Simulation summary

r2SCAN gives a two-dimensional structure of BiSbSe3 (in-plane εxx = εyy = -1%) a total energy per atom referenced to zero strain of 1.849 meV per atom and a mean normal membrane stress (tension positive) of -0.975 N/m.
PET-OMat-S (machine-learned potential) gives TiCoSi in P-62m, hexagonal (ε_[0001] = +0.75%, uniaxial) a volume per atom of 13 Å3/atom.
r2SCAN gives Ba2TiMoO6 in Fm-3m, cubic (remark: doubtful: it includes the strain energy of another functional's geometry) a ΔHf of -3.0 eV/atom.
PBE gives PbSi2CGe2 in Imm2, orthorhombic a ΔHf of 0.5 eV/atom.